Computed values

MoW3Se5Te3 (space group P1), neutral W vacancy (next to 3 Se and 3 Te), 24-atom supercell; MS2; calculated gap between the highest occupied and lowest unoccupied levels 0.143 eV
Zn3Mo(0001) surface (space group P6_3/mmc), 4.4 Å slab; SG4 (remark: doubtful); electron work function 4.34 eV
SnCuY3SeS6 (space group P1), pair in the middle configuration; OFR2 (remark: doubtful: it includes the strain energy of another functional's geometry); pair binding energy (negative = bound) -0.042 eV
Ti3HfC2N2(110) surface (space group P4mm), 8.7 Å slab; HISS (remark: doubtful); electron work function 3.16 eV
NbAsSe (space group Immm); DFT (LDA); mean density of states in a window of roughly ±0.4 eV centred on E_F 0.652 states/eV per atom
CdZn2S3 (space group Imm2); DD-PBE0; calculated largest E_g near the Fermi energy 2.930 eV; calculated gap between the highest occupied and lowest unoccupied levels 2.930 eV
Cu3Sr(11-20) surface (space group R-3m), 4.2 Å slab; rev-vdW-DF2; calculated bandgap 0.00 eV
GaFe8Hf3 (space group Cm), neutral Fe-on-Hf antisite defect (next to 12 Fe, 3 Ga and 1 Hf), 36-atom supercell; DFT-r2SCAN; mean density of states in a window of roughly ±0.4 eV centred on E_F 0.604 states/eV per atom; spin polarization near E_F -23.30 %; M_tot per cell 50.88 μB; largest atomic spin magnetic moment 3.025 μB
Au4Ba3 (space group R-3); rev-vdW-DF2; mean density of states in a window of roughly ±0.4 eV centred on E_F 0.530 states/eV per atom
Fr4OCl2, (100) film, about 14 Å thick (on the ordered crystal's own axes); DFT-PBEsol; VBM depth below vacuum 2.18 eV
ordered Mg1.75Cd0.25Rh (space group Imma), dopants on mutually distant sites; PET-OMAD-S (machine-learned potential); pair binding energy (negative = bound) 0.018 eV
Ca4Rb2KCsAs4 (space group I4mm); r2SCAN+rVV10; mean atomic volume 34.7 Å³ per atom